DFT results

samarium-doped Hf0.5Zr0.5O2 in the polar Pca2_1 phase, Sm on 18.8% of cation sites with compensating V_O on 4.69% of O sites, zero pressure, one Hf13Zr13Sm6O61 SQS by r²SCAN+rVV10 (remark: the polar phase is strongly distorted; a more distorted form of the stress-free polar phase is lower) => effective coordination number of Sm 6.7, mean bond length of Sm 2.339 Å, effective coordination number of Hf 6.5, mean bond length of Hf 2.124 Å, effective coordination number of Zr 6.3, mean bond length of Zr 2.136 Å